Relaxed structures from a DFT study of the reaction O-H* + LaCp3 → O-La(C5H5)2* + CpH (first ligand exchange) on α-cristobalite SiO2(101) with 4.9 single silanols per nm²

They can include metastable forms, forms that only their symmetry keeps from distorting, and reference structures, such as a clean host or a free molecule. Many lattices were held, and may come from another functional. Learned potentials proposed many of the starting structures, and made any amorphous part.

A slab (10 C, 25 H, 1 La, 64 O and 32 Si atoms), relaxed in r2SCAN+rVV10 with the first 40 atoms held:
132
Lattice="12.8567 0 0 -2.0524 12.6918 0 0 0 27.5" pbc="T T F"
H 7.08 2.814 6
H 3.353 5.987 6
H -0.375 9.16 6
H 8.755 12.333 6
H 1.73 0.184 6.474
H 10.859 3.357 6.474
H 7.132 6.53 6.474
H 3.405 9.703 6.474
O 5.86 1.102 7.332
O 2.133 4.275 7.332
O 11.262 7.448 7.332
O 7.535 10.621 7.332
Si 6.589 2.542 7.355
Si 2.862 5.715 7.355
Si -0.866 8.888 7.355
Si 8.264 12.061 7.355
Si 2.254 0.295 7.843
O 9.267 0.518 7.773
Si 11.383 3.467 7.843
O 5.539 3.691 7.773
Si 7.656 6.64 7.843
O 1.812 6.864 7.773
Si 3.929 9.813 7.843
O 10.941 10.037 7.773
O 0 2.816 7.898
O 9.129 5.989 7.898
O 5.402 9.162 7.898
O 1.675 12.335 7.898
Si 5.232 0.017 8.345
O 2.383 1.84 8.29
Si 1.505 3.19 8.345
O 11.512 5.013 8.29
Si 10.634 6.363 8.345
O 7.785 8.186 8.29
Si 6.907 9.536 8.345
O 4.058 11.358 8.29
O 7.806 2.577 8.414
O 4.078 5.75 8.414
O 0.351 8.923 8.414
O 9.481 12.096 8.414
Si 5.373 4.895 8.843
Si 1.652 8.065 8.85
Si 9.106 1.72 8.854
O 10.408 2.676 8.866
O 6.683 5.842 8.866
O 2.953 9.025 8.866
Si 10.778 11.237 8.851
O -0.771 12.187 8.867
O 5.297 0.636 9.834
O 1.533 3.805 9.839
O 10.663 6.964 9.843
O 6.923 10.192 9.821
O 5.109 4.329 10.323
O 1.47 7.483 10.344
O 10.558 10.654 10.343
O 8.921 1.148 10.355
O 0.074 2.14 11.247
O 5.539 8.449 11.198
O 1.74 11.702 11.225
Si 4.583 0.429 11.26
Si 0.892 3.545 11.298
O 9.246 5.308 11.331
Si 10.045 6.716 11.312
Si 6.281 9.885 11.262
O 3.603 1.655 11.559
O -0.115 4.765 11.642
O 9.023 7.928 11.635
O 5.204 11.036 11.648
Si 5.637 4.498 11.837
Si 9.393 1.327 11.895
O 7.108 3.832 11.923
Si 1.966 7.695 11.87
Si 11.056 10.846 11.87
O 10.867 0.727 12.139
O 3.444 7.093 12.099
O -0.326 10.204 12.057
O 2.075 9.271 12.234
O 9.452 2.875 12.347
O 5.818 6.052 12.261
Si 1.209 10.626 12.302
O -1.665 12.404 12.262
O 5.727 0.384 12.431
Si 12.418 1.098 12.383
O 2.023 3.51 12.446
Si 8.604 4.254 12.373
O 11.211 6.733 12.428
Si 4.995 7.436 12.351
O 7.448 9.922 12.379
Si 5.014 12.204 12.743
O 8.345 0.485 12.807
Si 3.375 2.682 12.825
O 4.611 3.752 12.819
Si -0.306 5.888 12.8
O 0.929 6.937 12.839
Si 8.764 9.059 12.763
O 10.031 10.064 12.849
O 8.648 4.961 13.838
O 5.204 8.162 13.8
O 1.447 11.355 13.752
O -0.235 1.756 13.859
H 6.987 2.52 13.869
H 0.677 1.792 14.184
O 3.272 1.883 14.186
H 6.108 8.137 14.15
O 8.393 8.36 14.186
O 4.685 11.559 14.22
H -0.642 4.284 14.319
O -0.431 5.222 14.264
H 4.758 10.598 14.296
H 8.799 7.507 14.381
H 1.066 10.948 14.544
H 8.261 4.443 14.559
C 6.8 2.423 14.929
H 5.191 3.925 15.285
La 4.732 0.565 15.386
H 8.187 0.784 15.536
C 5.839 3.151 15.672
C 7.405 1.481 15.8
H -0.487 11.753 16.002
H 1.528 9.965 16.337
C 0.41 11.89 16.597
C 1.469 10.966 16.756
C 5.834 2.643 16.985
C 6.803 1.613 17.065
C 2.751 0.33 17.391
H 2.126 1.207 17.494
C 2.411 11.528 17.648
H 5.211 2.997 17.797
H 7.05 1.038 17.948
H 3.321 11.054 17.993
C 3.978 0.097 18.052
H 4.455 0.764 18.755

A slab (10 C, 25 H, 1 La, 64 O and 32 Si atoms), relaxed in r2SCAN+rVV10 with the first 40 atoms held:
132
Lattice="12.8567 0 0 -2.0524 12.6918 0 0 0 27.5" pbc="T T F"
H 7.08 2.814 6
H 3.353 5.987 6
H -0.375 9.16 6
H 8.755 12.333 6
H 1.73 0.184 6.474
H 10.859 3.357 6.474
H 7.132 6.53 6.474
H 3.405 9.703 6.474
O 5.86 1.102 7.332
O 2.133 4.275 7.332
O 11.262 7.448 7.332
O 7.535 10.621 7.332
Si 6.589 2.542 7.355
Si 2.862 5.715 7.355
Si -0.866 8.888 7.355
Si 8.264 12.061 7.355
Si 2.254 0.295 7.843
O 9.267 0.518 7.773
Si 11.383 3.467 7.843
O 5.539 3.691 7.773
Si 7.656 6.64 7.843
O 1.812 6.864 7.773
Si 3.929 9.813 7.843
O 10.941 10.037 7.773
O 0 2.816 7.898
O 9.129 5.989 7.898
O 5.402 9.162 7.898
O 1.675 12.335 7.898
Si 5.232 0.017 8.345
O 2.383 1.84 8.29
Si 1.505 3.19 8.345
O 11.512 5.013 8.29
Si 10.634 6.363 8.345
O 7.785 8.186 8.29
Si 6.907 9.536 8.345
O 4.058 11.358 8.29
O 7.806 2.577 8.414
O 4.078 5.75 8.414
O 0.351 8.923 8.414
O 9.481 12.096 8.414
Si 5.373 4.894 8.845
Si 9.104 1.719 8.853
O 10.407 2.676 8.867
O 6.685 5.838 8.869
Si 1.652 8.068 8.856
O 2.96 9.016 8.863
Si 10.781 11.237 8.859
O -0.778 12.199 8.863
O 5.279 0.67 9.82
O 1.521 3.824 9.825
O 6.948 10.182 9.82
O 10.648 6.938 9.857
O 5.106 4.335 10.337
O 8.906 1.148 10.353
O 1.463 7.512 10.36
O 10.6 10.668 10.361
O 1.765 11.632 11.124
Si 4.584 0.351 11.241
O 0.023 2.179 11.246
O 5.599 8.407 11.201
Si 0.846 3.574 11.26
Si 10.033 6.721 11.331
Si 6.302 9.865 11.256
O 9.256 5.303 11.406
O 3.57 1.564 11.598
O -0.14 4.8 11.61
O 9.017 7.935 11.649
O 5.202 11.002 11.6
Si 9.376 1.294 11.895
O 7.109 3.819 11.945
Si 5.643 4.481 11.851
Si 1.973 7.749 11.883
Si -1.743 10.862 11.893
O 10.859 0.705 12.114
O 3.446 7.106 12.079
O -0.273 10.259 12.114
O 5.782 6.02 12.323
O 2.092 9.294 12.294
O -1.661 12.435 12.277
O 5.755 0.362 12.381
Si 12.401 1.104 12.372
O 9.443 2.839 12.372
O 2.015 3.55 12.378
Si 8.605 4.222 12.416
O 11.21 6.768 12.445
Si 4.994 7.432 12.355
O 7.462 9.941 12.378
Si 1.274 10.707 12.404
Si 3.341 2.703 12.717
Si 5.01 12.152 12.717
O 8.348 0.43 12.802
O 4.622 3.675 12.821
Si -0.302 5.922 12.764
O 0.949 6.936 12.844
Si 8.783 9.088 12.767
O 10.057 10.078 12.845
O 1.584 11.503 13.726
O -0.128 1.723 13.849
O 5.184 8.187 13.794
H 6.832 2.361 13.906
O 8.626 4.888 13.901
H 12.426 2.62 14.049
O -0.446 5.068 14.146
H 6.085 8.195 14.15
H 4.668 10.461 14.127
O 3.088 1.983 14.179
O 8.409 8.397 14.195
O 4.706 11.43 14.163
H 2.154 1.751 14.322
H 8.799 7.538 14.391
H 8.214 4.356 14.597
C 6.636 2.191 14.956
H -0.506 5.541 14.979
La 4.615 0.158 15.362
H 4.983 3.629 15.394
H 8.09 0.588 15.497
C 5.645 2.845 15.735
C 7.278 1.241 15.785
H -0.821 12.429 15.762
H 0.559 10.155 16.021
C 0.015 12.267 16.433
C 0.729 11.063 16.583
C 5.678 2.297 17.029
C 6.676 1.297 17.06
C 2.63 0.532 17.315
H 2.293 1.552 17.451
C 1.743 11.273 17.545
H 6.956 0.7 17.919
H 5.046 2.593 17.856
H 2.451 10.532 17.899
C 1.639 12.605 18.008
H 4.314 0.372 18.763

A slab (10 C, 25 H, 1 La, 64 O and 32 Si atoms), relaxed in r2SCAN+rVV10 with the first 40 atoms held:
132
Lattice="12.8567 0 0 -2.0524 12.6918 0 0 0 27.5" pbc="T T F"
H 7.08 2.814 6
H 3.353 5.987 6
H -0.375 9.16 6
H 8.755 12.333 6
H 1.73 0.184 6.474
H 10.859 3.357 6.474
H 7.132 6.53 6.474
H 3.405 9.703 6.474
O 5.86 1.102 7.332
O 2.133 4.275 7.332
O 11.262 7.448 7.332
O 7.535 10.621 7.332
Si 6.589 2.542 7.355
Si 2.862 5.715 7.355
Si -0.866 8.888 7.355
Si 8.264 12.061 7.355
Si 2.254 0.295 7.843
O 9.267 0.518 7.773
Si 11.383 3.467 7.843
O 5.539 3.691 7.773
Si 7.656 6.64 7.843
O 1.812 6.864 7.773
Si 3.929 9.813 7.843
O 10.941 10.037 7.773
O 0 2.816 7.898
O 9.129 5.989 7.898
O 5.402 9.162 7.898
O 1.675 12.335 7.898
Si 5.232 0.017 8.345
O 2.383 1.84 8.29
Si 1.505 3.19 8.345
O 11.512 5.013 8.29
Si 10.634 6.363 8.345
O 7.785 8.186 8.29
Si 6.907 9.536 8.345
O 4.058 11.358 8.29
O 7.806 2.577 8.414
O 4.078 5.75 8.414
O 0.351 8.923 8.414
O 9.481 12.096 8.414
Si 5.372 4.895 8.846
Si 9.105 1.719 8.855
O 10.407 2.676 8.867
O 6.685 5.839 8.87
Si 1.647 8.068 8.852
O 2.961 9.01 8.865
Si 10.783 11.238 8.858
O -0.777 12.201 8.862
O 5.287 0.666 9.822
O 1.531 3.83 9.822
O 6.955 10.149 9.836
O 10.65 6.946 9.852
O 5.108 4.349 10.345
O 1.409 7.509 10.346
O 8.912 1.154 10.359
O 10.617 10.667 10.357
O 1.814 11.6 11.133
Si 4.608 0.331 11.246
O 0.036 2.175 11.228
Si 0.859 3.567 11.256
Si 10.039 6.729 11.326
O 5.587 8.417 11.261
Si 6.339 9.853 11.293
O 9.259 5.31 11.394
O 3.576 1.529 11.604
O -0.129 4.786 11.617
O 5.254 11.009 11.626
O 9.023 7.938 11.652
Si 9.392 1.306 11.899
O 7.113 3.834 11.946
Si 5.638 4.475 11.862
Si 1.955 7.713 11.857
Si -1.716 10.869 11.885
O 3.421 7.029 11.96
O 10.875 0.716 12.112
O -0.247 10.26 12.103
Si 4.937 7.409 12.343
O 2.107 9.249 12.293
O -1.63 12.444 12.258
O 5.78 0.359 12.385
Si 12.421 1.105 12.361
O 9.453 2.853 12.372
O 2.03 3.531 12.372
Si 8.612 4.234 12.408
O 5.746 6.007 12.382
O 11.223 6.768 12.431
O 7.496 9.906 12.416
Si 1.307 10.675 12.407
Si 3.346 2.673 12.716
Si 5.041 12.161 12.733
O 8.369 0.452 12.82
O 4.631 3.641 12.823
Si -0.307 5.907 12.767
O 0.958 6.905 12.848
Si 8.84 9.076 12.801
O 10.082 10.106 12.839
O 1.622 11.46 13.736
O -0.102 1.727 13.836
O 5.05 8.203 13.77
H 6.811 2.383 13.927
O 8.628 4.913 13.89
H -0.415 2.619 14.041
O -0.478 5.06 14.15
H 4.744 10.474 14.148
O 3.089 1.959 14.179
O 4.733 11.443 14.181
H 2.153 1.731 14.322
H 8.592 7.423 14.273
O 8.689 8.381 14.256
H 8.237 4.374 14.593
H 5.055 7.688 14.581
H -0.74 5.528 14.946
C 6.62 2.201 14.976
La 4.616 0.143 15.369
H 4.943 3.604 15.431
H 8.1 0.616 15.494
C 7.279 1.253 15.792
C 5.622 2.832 15.764
H -0.842 12.566 15.781
H 0.428 10.227 15.99
C -0.007 12.356 16.44
C 0.647 11.116 16.566
C 6.681 1.286 17.069
C 5.669 2.273 17.054
C 2.658 0.577 17.336
H 2.372 1.61 17.491
C 1.675 11.259 17.525
H 6.973 0.686 17.922
H 5.035 2.549 17.885
H 2.345 10.479 17.865
C 1.638 12.587 18.013
H 4.338 0.309 18.773

A slab (10 C, 25 H, 1 La, 64 O and 32 Si atoms), relaxed in r2SCAN+rVV10 with the first 40 atoms held:
132
Lattice="12.8567 0 0 -2.0524 12.6918 0 0 0 27.5" pbc="T T F"
H 7.08 2.814 6
H 3.353 5.987 6
H -0.375 9.16 6
H 8.755 12.333 6
H 1.73 0.184 6.474
H 10.859 3.357 6.474
H 7.132 6.53 6.474
H 3.405 9.703 6.474
O 5.86 1.102 7.332
O 2.133 4.275 7.332
O 11.262 7.448 7.332
O 7.535 10.621 7.332
Si 6.589 2.542 7.355
Si 2.862 5.715 7.355
Si -0.866 8.888 7.355
Si 8.264 12.061 7.355
Si 2.254 0.294 7.843
O 9.266 0.518 7.774
Si 11.383 3.467 7.843
O 5.539 3.691 7.774
Si 7.656 6.64 7.843
O 1.812 6.864 7.774
Si 3.929 9.813 7.843
O 10.942 10.037 7.774
O 0 2.816 7.898
O 9.129 5.989 7.898
O 5.402 9.162 7.898
O 1.675 12.335 7.898
Si 5.232 0.017 8.345
O 2.383 1.84 8.29
Si 1.505 3.19 8.345
O 11.512 5.013 8.29
Si 10.634 6.363 8.345
O 7.785 8.186 8.29
Si 6.907 9.536 8.345
O 4.058 11.358 8.29
O 7.806 2.577 8.414
O 4.078 5.75 8.414
O 0.351 8.923 8.414
O 9.48 12.096 8.414
Si 5.374 4.895 8.844
Si 1.653 8.065 8.849
Si 9.106 1.72 8.854
O 10.408 2.675 8.867
O 6.683 5.843 8.867
O 2.953 9.025 8.868
Si 10.778 11.238 8.851
O -0.771 12.187 8.868
O 5.3 0.641 9.832
O 1.531 3.806 9.839
O 10.662 6.962 9.844
O 6.921 10.193 9.822
O 5.112 4.327 10.324
O 1.47 7.482 10.343
O 10.556 10.652 10.341
O 8.918 1.147 10.356
O 5.547 8.446 11.205
O 1.75 11.699 11.217
Si 4.586 0.429 11.257
O 0.077 2.138 11.251
Si 0.892 3.545 11.3
O 9.248 5.305 11.337
Si 10.046 6.714 11.314
Si 6.284 9.884 11.266
O 3.6 1.649 11.558
O -0.116 4.763 11.647
O 9.023 7.925 11.639
O 5.207 11.033 11.657
Si 5.639 4.491 11.84
Si 9.395 1.323 11.895
O 7.111 3.825 11.931
Si 1.971 7.694 11.868
Si 11.062 10.843 11.866
O -0.32 10.202 12.045
O 10.868 0.718 12.132
O 3.448 7.09 12.095
O 2.082 9.27 12.229
O 9.458 2.87 12.35
O 5.82 6.045 12.265
Si 1.215 10.624 12.293
O -1.66 12.4 12.259
O 5.731 0.387 12.427
Si 12.419 1.093 12.383
O 2.026 3.513 12.444
Si 8.607 4.247 12.377
O 11.214 6.733 12.427
Si 4.999 7.43 12.353
O 7.455 9.924 12.379
Si 5.014 12.206 12.747
O 8.347 0.486 12.811
Si 3.374 2.677 12.824
O 4.614 3.743 12.819
Si -0.301 5.892 12.801
O 0.934 6.938 12.838
Si 8.77 9.059 12.764
O 10.04 10.06 12.848
O 1.446 11.354 13.744
O 8.655 4.95 13.844
O 5.202 8.151 13.805
O -0.244 1.744 13.861
H 6.99 2.504 13.918
H 0.668 1.809 14.181
O 3.261 1.881 14.186
H 6.104 8.126 14.159
O 8.401 8.366 14.191
O 4.677 11.57 14.226
H 12.138 4.325 14.339
O -0.416 5.236 14.271
H 4.764 10.611 14.314
H 8.814 7.517 14.39
H 1.041 10.954 14.527
H 8.253 4.439 14.562
C 6.781 2.411 14.975
H 5.166 3.914 15.291
La 4.704 0.555 15.398
H 8.152 0.771 15.615
C 5.805 3.141 15.695
C 7.366 1.472 15.862
H -0.524 11.721 15.946
H 1.496 9.95 16.323
C 0.359 11.865 16.559
C 1.42 10.948 16.742
C 5.772 2.638 17.01
C 6.738 1.607 17.113
C 2.677 0.308 17.356
H 2.044 1.182 17.442
C 2.339 11.517 17.654
H 5.132 2.994 17.807
C 3.89 0.085 18.045
H 6.966 1.035 18.003
H 3.246 11.05 18.018
H 4.349 0.756 18.758

A slab (10 C, 25 H, 1 La, 64 O and 32 Si atoms), relaxed in r2SCAN+rVV10 with the first 40 atoms held:
132
Lattice="12.8567 0 0 -2.0524 12.6918 0 0 0 27.5" pbc="T T F"
H 7.08 2.814 6
H 3.353 5.987 6
H -0.375 9.16 6
H 8.755 12.333 6
H 1.73 0.184 6.474
H 10.859 3.357 6.474
H 7.132 6.53 6.474
H 3.405 9.703 6.474
O 5.86 1.102 7.332
O 2.133 4.275 7.332
O 11.262 7.448 7.332
O 7.535 10.621 7.332
Si 6.589 2.542 7.355
Si 2.862 5.715 7.355
Si -0.866 8.888 7.355
Si 8.264 12.061 7.355
Si 2.254 0.294 7.843
O 9.266 0.518 7.774
Si 11.383 3.467 7.843
O 5.539 3.691 7.774
Si 7.656 6.64 7.843
O 1.812 6.864 7.774
Si 3.929 9.813 7.843
O 10.942 10.037 7.774
O 0 2.816 7.898
O 9.129 5.989 7.898
O 5.402 9.162 7.898
O 1.675 12.335 7.898
Si 5.232 0.017 8.345
O 2.383 1.84 8.29
Si 1.505 3.19 8.345
O 11.512 5.013 8.29
Si 10.634 6.363 8.345
O 7.785 8.186 8.29
Si 6.907 9.536 8.345
O 4.058 11.358 8.29
O 7.806 2.577 8.414
O 4.078 5.75 8.414
O 0.351 8.923 8.414
O 9.48 12.096 8.414
Si 9.105 1.723 8.838
O 10.41 2.674 8.867
Si 5.381 4.891 8.851
O 6.68 5.85 8.866
Si 1.651 8.067 8.862
O 2.956 9.019 8.866
Si 10.774 11.239 8.852
O -0.773 12.188 8.869
O 5.258 0.626 9.842
O 1.544 3.804 9.837
O 10.676 7.014 9.82
O 6.932 10.159 9.832
O 8.878 1.143 10.32
O 5.218 4.285 10.341
O 10.512 10.69 10.348
O 1.465 7.523 10.376
O 9.238 5.322 11.208
Si 4.623 0.381 11.305
O 0.138 2.12 11.293
Si 0.914 3.542 11.295
Si 10.015 6.741 11.258
O 5.475 8.537 11.301
Si 6.273 9.945 11.288
O 1.757 11.67 11.293
O 3.609 1.6 11.638
O -0.118 4.742 11.622
O 8.979 7.925 11.615
O 5.294 11.18 11.606
Si 9.414 1.352 11.824
Si 5.717 4.52 11.864
Si 1.938 7.702 11.921
Si 11.047 10.836 11.868
O 10.867 0.662 11.982
O -0.34 10.191 11.96
O 7.191 3.908 12.13
O 3.413 7.087 12.14
O 9.601 2.913 12.208
O 5.814 6.091 12.198
Si 8.744 4.275 12.346
O -1.683 12.382 12.342
O 5.774 0.384 12.439
Si 12.385 1.075 12.365
O 2.077 3.564 12.417
O 11.172 6.738 12.389
Si 4.962 7.453 12.398
O 2.015 9.253 12.373
O 7.457 9.946 12.397
Si 1.162 10.622 12.383
O 8.358 0.658 12.816
Si 3.42 2.734 12.783
O 4.687 3.742 12.839
Si -0.364 5.874 12.753
Si 8.754 9.055 12.752
Si 5.084 12.261 12.803
O 0.899 6.874 12.852
O 10.037 10.033 12.85
O 12.49 1.825 13.807
O 8.991 4.938 13.821
O 5.168 8.015 13.904
O 1.225 11.27 13.872
H 0.897 12.173 13.968
H 9.921 4.956 14.102
H 8.329 12.003 14.114
O 3.2 2.016 14.219
O -0.733 5.145 14.168
H 6.081 8.203 14.161
O 8.412 8.338 14.181
O 5.051 11.593 14.245
H -0.345 4.271 14.307
H 8.708 7.425 14.285
H 12.12 1.352 14.567
H 6.156 1.991 14.656
H 3.888 2.09 14.893
H 9.954 1.766 15.148
C 8.311 12.257 15.165
H 4.535 0.064 15.627
C 10.135 0.856 15.711
C 6.088 1.667 15.689
H 8.627 10.286 16.138
C 5.224 0.669 16.203
C 8.438 11.349 16.236
La 5.713 12.22 16.229
H 7.641 2.916 16.683
C 6.893 2.138 16.755
C 10.15 0.741 17.124
C 8.307 12.076 17.446
C 5.496 0.527 17.582
H 10.019 1.553 17.828
C 6.528 1.433 17.924
H 2.934 12.545 18.26
H 8.389 11.666 18.446
H 6.951 1.578 18.91
